[MACE-MPA-0 (machine-learned potential)] rhombohedral C3 Mo1 Nb1 V2 in R3m, no. 160 (remark: without LO-TO splitting): highest optical phonon frequency at Γ = 593 1/cm
[BLYP] CaRh2S6 in P-31m (remark: doubtful: the average over energy may be far from the value at the Fermi level itself, and can even change the other way): D(E) averaged from about 0.2 eV below to about 0.2 eV above E_F = 0.456 states/eV per atom
[LDA] monoclinic C1 Mo1 Sn2 W1 Y2 in Cm, no. 8 (remark: doubtful: it includes the strain energy of another functional's geometry): E_f = -0.4 eV atom⁻¹
[r2SCAN] CaO in Pm-3m, at 2 GPa: direction-averaged hole mass m_h (harmonic mean) = 0.733 m0
[PBEsol] Bi2 Ge2 Se5, two-dimensional structure, biaxial strain ε_∥ = -0.5%: CBM depth below vacuum = 4.8 eV
[r2SCAN] rhombohedral Cd6 Mg1 S7 in R3m, no. 160, (0001)-plane biaxial strain: -0.75%: theoretical band gap = 1.7 eV
[PBEsol] Co2CuIn2 in I4/mmm, -1.2% uniaxial strain along [100]: total magnetic moment per atom = 0.6 μB per atom
[HSE06] rhombohedral Mg1 O6 Sc2 Sn1 in R3, no. 146 (remark: doubtful: it includes the strain energy of another functional's geometry): E_f = -2.9 eV atom⁻¹
[EV93] tetragonal Na4 O5 Se1 in I4, no. 79: one-third of the trace of the high-frequency dielectric tensor = 2.684, n_avg (long-wavelength limit, mean over directions) = 1.638
[PBEsol] cadmium silicon diphosphide chalcopyrite, -1.6% [110] uniaxial strain: direction-averaged hole mass m_h (harmonic mean) = 0.269 m0, energy relative to the unstrained structure = 1.794 meV per atom, uniaxial tensile stress (negative in compression) = -1.728 GPa; vs experimental value: unstrained CdSiP2 (chalcopyrite, I-42d): hole mass = 0.7 m_e
[SG4] Ti2Ta3V3 in Immm: E_f = 0.0 eV atom⁻¹
[r2SCAN+D3(BJ)] TiNb3S4Se4 in P3m1, at 4.5 GPa (remark: doubtful): D(E) averaged from about 0.4 eV below to about 0.4 eV above E_F = 0.366 states/eV per atom